Simulation summary

Ti4NiAg intermetallic [P4/mmm, no. 123]; PBEsol; volume 15.4 Å³/atom
SrScAg2 [P4/mmm]; PBEsol; lowest optical phonon at the zone centre (negative if imaginary) 77.25 cm⁻¹; resistivity from phonons at 300 K (in the basal plane) 21.49 μΩ cm; resistivity from phonons at 300 K (along c) 29.48 μΩ cm; electron-phonon coupling constant λ 0.414; electrons' mean free path at 300 K 5.255 nm
HfAg2Zn [Fm-3m]; HSE06; formation energy -0.01 eV/atom
SrPt3Sn2 intermetallic [P6/mmm, no. 191]; PBEsol; elastic constant C33 263.7 GPa; elastic constant C44 41.47 GPa; Poisson's ratio (Hill average) 0.358; longitudinal speed of sound in a polycrystal 3.700 km/s; transverse speed of sound in a polycrystal 1.741 km/s; elastic Debye temperature 212.3 K
TaNb2AsBi2 [Imm2, no. 44]; PBEsol; bulk modulus 137 GPa
cadmium mercury zinc selenide Cd3HgZn2Se6 [Cm, no. 8]; Stillinger-Weber (force field); shear modulus (Hill average) 27.46 GPa; Young's modulus (Hill average) 71.06 GPa; highest zone-centre vibration of the computed cell 313.0 cm⁻¹; energy of mixing from Hg2ZnSe3 and Cd2ZnSe3 in the P3m1 structure 0.211 meV/atom; Poisson's ratio (Hill average) 0.294; longitudinal speed of sound in a polycrystal 3.932 km/s
Cd5ZnSeS3Te2 [Cm, no. 8], biaxially strained by -3% in the (010) plane; HSE06; longest distance from Cd to its first shell of neighbours 2.805 Å; strain normal to the (010) plane 3.235 %
Sc4AsSbPBi [P2/m, no. 10]; PBEsol; density of states within about 0.4 eV of the Fermi level 0.184 states/eV per atom; shear modulus (Hill average) 44.43 GPa; Young's modulus (Hill average) 112.5 GPa; highest zone-centre vibration of the computed cell 292.4 cm⁻¹; energy of mixing from Sc4AsSb2Bi and Sc4AsP2Bi in the P2/m structure 77.72 meV/atom; Poisson's ratio (Hill average) 0.266
ordered Ti0.5Zr1.5Pd [P4mm, no. 99]; r2SCAN; density of states within about 0.4 eV of the Fermi level 0.722 states/eV per atom; highest zone-centre vibration of the computed cell 262.4 cm⁻¹
chalcopyrite CdGeP2 [I-42d], -0.5% biaxial strain in the (001) plane; PET-OMat-S (machine-learned potential) (remark: without LO-TO splitting); highest zone-center phonon 365 cm-1
KRbSrZn2Se4 [Cm]; r2SCAN; lowest optical phonon at the zone centre (negative if imaginary) 49.20 cm⁻¹; mean electronic relative permittivity 4.447; long-wavelength refractive index (mean over directions) 2.109
A15-type V3Ge, +2.4% [110] uniaxial strain; PBEsol; density of states within about 0.2 eV of the Fermi level 1.464 states/eV per atom; energy relative to the unstrained cell 2.527 meV/atom; uniaxial stress, positive in tension 4.003 GPa